Computed values

compound	space group	case	theory	remark	E_f [eV]
ZnRu₅Nb₄	P4/mmm	neutral vacancy on the Nb sublattice (V_Nb) (14-fold site), 40-atom simulation cell, with respect to the elemental phases	PBEsol	doubtful	2.36
Sc4Pd2AgGa	R-3m	neutral Sc-on-Pd antisite, 32-atom cell, from the pure elements	PBEsol	-	2.19
Pt₁₄CoV	P4/mmm	neutral Co antisite on the Pt site (Co_Pt) (site 3 of 5), 32-atom simulation cell, with respect to the elemental phases	r2SCAN	doubtful	0.06
CdPb₂Se₃	P3̄m1	neutral vacancy on the Se sublattice (V_Se) (next to 6 Pb), 24-atom simulation cell, with respect to the elemental phases	r2SCAN+rVV10	doubtful: it includes the strain energy of another functional's geometry	2.64
Zn₂CdRb₂O₄	C2/m	neutral native O interstitial (Oᵢ), 36-atom simulation cell, with respect to the elemental phases	PBEsol	-	0.54
Ga3Al2N2As3	Cm	neutral Ga vacancy (site 3 of 3), 40-atom cell, from the pure elements	r2SCAN+D3(BJ)	-	2.29
PtAg₃F₇	Cm	neutral Li at an interstitial site (Liᵢ), 33-atom simulation cell, with respect to the elemental phases	r2SCAN	doubtful: it includes the strain energy of another functional's geometry	-2.37
Rh₆SrGe₃Si	P6̄m2	neutral vacancy on the Rh sublattice (V_Rh) (5-fold site), 33-atom simulation cell, with respect to the elemental phases	r2SCAN	-	2.09
Au₄YCa₃	Im3̄m	neutral vacancy on the Ca sublattice (V_Ca), 32-atom simulation cell, with respect to the elemental phases	r2SCAN+rVV10	-	2.37
Ge₄Si₃C₃	Cm	neutral vacancy on the Ge sublattice (V_Ge) (next to 1 Ge and 3 Si), 30-atom simulation cell, with respect to the elemental phases	MS2	doubtful: it includes the strain energy of another functional's geometry	-0.62
US₂O₉	P1̄	neutral vacancy on the O sublattice (V_O) (site 4 of 9), 24-atom simulation cell, with respect to the elemental phases	r2SCAN	-	2.46
Hf2IrAl3	R-3m	neutral Al-on-Hf antisite, 24-atom cell, from the pure elements	rSCAN	doubtful: it includes the strain energy of another functional's geometry	1.34